[r²SCAN+rVV10] P21/c-phase Hf₀.₅Zr₀.₅O₂ doped with calcium (3.12% of cations), with oxygen vacancies on 1.56% of oxygen sites for charge compensation and on another 1.56% without compensation, stress-free, Zr₁₆Hf₁₅CaO₆₂ SQS supercell, one configuration (remark: not checked against measurements): calculated band-gap energy (counting any defect levels) = 1.86 eV
[HSE06 on r²SCAN+rVV10 geometries] HfSe₂(1L)/Ga₂Se₃(1L) stack (polar Ga₂Se₃, α-In₂Se₃ prototype), cells: 1×1 on 1×1, polar layer: strained to match, dipole toward HfSe₂, fourfold side at the interface (remark: not checked against measurements): calculated band-gap energy = 0.41 eV
[HSE06 on r²SCAN+rVV10 geometries] wurtzite Al0.75Sc0.25N with Zn on 4.17% of the cation sites and O on 4.17% of the anion sites, stress-free, one quasi-random Al34Sc12Zn2N46O2 cell, uniform polarization reversal through the layered hexagonal structure: calculated band-gap energy (at the transition state) = 3.12 eV
[r²SCAN+rVV10] rutile TiO2 with 2 Sb for Ti and 2 N for O in 8 formula units, lowest arrangement found, stress-free, space group Imm2 (remark: not checked against measurements): calculated band-gap energy = 1.57 eV
[HSE06 on r²SCAN+rVV10 geometries] antipolar Pbca phase of ZrO₂ with 6.25% Si substitution on the cation sublattice, coherent with the (111) plane of the polar phase at +3% biaxial strain, in its own most stable orientation, one SQS supercell (Zr₃₀Si₂O₆₄) (remark: not checked against measurements): calculated band-gap energy (counting any defect levels) = 5.01 eV
[r2SCAN meta-GGA] Al₀.₆₇Sc₀.₃₃N in the zinc blende structure with titanium occupying 2.08% of the cation sites and carbon 2.08% of the anion sites, stress-free, Al₃₁Sc₁₆TiCN₄₇ SQS supercell, one configuration (remark: the same calculation in HSE06 missed its lab check): calculated band-gap energy (counting any defect levels) = 2.68 eV
[HSE06 hybrid DFT] w-AlN with 25% Y on the cation sublattice, ordered as complete columns parallel to c, no applied stress or strain, modeled with an Al₃₆Y₁₂N₄₈ cell (remark: this method missed its lab check): calculated band-gap energy (counting any defect levels) = 4.28 eV
[r²SCAN+rVV10] zinc blende AlN with Be on 12.5% of the cation sites and Si on 12.5% of the cation sites, stress-free, one quasi-random Al36Be6Si6N48 cell (remark: the same calculation in HSE06 missed its lab check): calculated band-gap energy (counting any defect levels) = 3.28 eV
[HSE06 on r²SCAN+rVV10 geometries] P21/c Hf₀.₅Zr₀.₅O₂ with 12.5% of the cations replaced by Al and 12.5% by Ta, stress-free, Hf₁₂Zr₁₂Al₄Ta₄O₆₄ SQS supercell, one configuration (remark: not checked against measurements): calculated band-gap energy (counting any defect levels) = 4.98 eV
[HSE06 on r²SCAN+rVV10 geometries] perovskite-phase SrTiO₃ with Zn occupying 1 of the Ti sites and La occupying 2 of the Sr sites in 8 formula units, stress-free P1 structure, lowest-energy arrangement identified (remark: not checked against measurements): calculated band-gap energy = 3.23 eV
[HSE06 on r²SCAN+rVV10 geometries] w-AlN:La with La at 8.33% of cation sites, filling adjacent (0001) cation layers successively, homogeneous ferroelectric switching via the layered hexagonal (h-BN-like) state, Al₄₄La₄N₄₈ supercell, zero external stress: calculated band-gap energy (at the transition state) = 3.16 eV
[DFT (PBEsol)] layered hexagonal (held flat) Ga0.75Sc0.25N with In on 8.33% of the cation sites, stress-free, one quasi-random Ga32Sc12In4N48 cell (remark: the same calculation in HSE06 missed its lab check): calculated band-gap energy (counting any defect levels) = 1.42 eV
[HSE06 on r²SCAN+rVV10 geometries] antipolar orthorhombic (Pbca) ZrO2 with Y on 12.5% of the cation sites and compensating vacancies on 3.12% of the O sites, with the dopants filling adjacent cation planes in turn, normal to the polar phase's a axis, no applied stress or strain, modeled with a Zr₂₈Y₄O₆₂ cell (remark: not checked against measurements): calculated band-gap energy (counting any defect levels) = 5.25 eV
[DFT (PBEsol)] Zn/Ta co-doped rocksalt AlN with 33.3% Zn and 16.7% Ta on the cation sites, stress-free, Al₂₄Zn₁₆Ta₈N₄₈ SQS supercell, one configuration (remark: the same calculation in HSE06 missed its lab check): calculated band-gap energy (counting any defect levels) = 0.94 eV
[HSE06 on r²SCAN+rVV10 geometries] two-layer MoSe₂/MoSSe heterostack (bottom to top: MoSe₂, then Se-Mo-S, on sites AbA BaB), stacking listed bottom to top, anions in uppercase, layers strained to a common in-plane lattice constant (remark: not checked against measurements): calculated band-gap energy = 1.70 eV
[HSE06 on r²SCAN+rVV10 geometries] wurtzite-type AlN with indium substituted on 41.7% of the cation sites, stress-free, Al₂₈In₂₀N₄₈ SQS supercell, one configuration (remark: this method missed its lab check): calculated band-gap energy (counting any defect levels) = 2.88 eV